rMS-RPBEl predicts that the V_Sn⁰ defect in YAu4Sn (P4/mmm, #123) (24-site supercell, all Δμ = 0 relative to the elemental phases) (remark: doubtful: it includes the strain energy of another functional's geometry) has a formation enthalpy of 1.27 eV. PET-OMAD-S (machine-learned potential) gives the Vac_Si⁰ defect (next to 8 Si, 2 Ti, 1 V and 1 Zr) in ZrTi2VSi8 (Amm2, #38) (36-site supercell, all Δμ = 0 relative to the elemental phases) a formation enthalpy of 1.34 eV. r²SCAN gives a neutral Bi vacancy (site 1 of 3) in ScBi3S6 (P21/m) (40-atom cell, from the pure elements) a formation enthalpy of 2.46 eV. HSE06+D3(BJ) predicts that a neutral S-on-V antisite in TaWV2S8 (P-6m2) (36-atom cell, from the pure elements) (remark: doubtful: it includes the strain energy of another functional's geometry) has a formation enthalpy of 4.89 eV.